Computed values

Al2PdFe [P4/mmm] by r²SCAN -> imaginary part of the interband dielectric function at 0.5 eV 31, imaginary part of the interband dielectric function at 0.75 eV 22, imaginary part of the interband dielectric function at 1 eV 21, imaginary part of the interband dielectric function at 1.25 eV 18, imaginary part of the interband dielectric function at 1.5 eV 17, imaginary part of the interband dielectric function at 2 eV 20
PtIrWV [Pmmm] by r²SCAN -> imaginary part of the interband dielectric function at 0.5 eV 36, imaginary part of the interband dielectric function at 0.75 eV 29, imaginary part of the interband dielectric function at 1 eV 26, imaginary part of the interband dielectric function at 1.25 eV 30, imaginary part of the interband dielectric function at 1.5 eV 31, imaginary part of the interband dielectric function at 2 eV 37
InZn3Au4La2 [P-4m2] by r²SCAN -> imaginary part of the interband dielectric function at 3 eV 7.8, imaginary part of the interband dielectric function at 5 eV 7.8
NbW3Be8 [P3m1] by r²SCAN -> imaginary part of the interband dielectric function at 0.5 eV 35, imaginary part of the interband dielectric function at 0.75 eV 36, imaginary part of the interband dielectric function at 1 eV 36, imaginary part of the interband dielectric function at 1.25 eV 40, imaginary part of the interband dielectric function at 1.5 eV 32, imaginary part of the interband dielectric function at 2 eV 27
SnZnTi6 [P-6m2] by r²SCAN -> imaginary part of the interband dielectric function at 3 eV 14, imaginary part of the interband dielectric function at 5 eV 7.6
AgPd4Te [P21/m] by r²SCAN -> imaginary part of the interband dielectric function at 3 eV 10, imaginary part of the interband dielectric function at 5 eV 5.0
SnAu2Sr2 [Immm] by r²SCAN -> imaginary part of the interband dielectric function at 0.5 eV 21, imaginary part of the interband dielectric function at 0.75 eV 25, imaginary part of the interband dielectric function at 1 eV 38, imaginary part of the interband dielectric function at 1.25 eV 37, imaginary part of the interband dielectric function at 1.5 eV 34, imaginary part of the interband dielectric function at 2 eV 13
YCuAs2 [P4/nmm] by r²SCAN -> imaginary part of the interband dielectric function at 3 eV 13, imaginary part of the interband dielectric function at 5 eV 7.6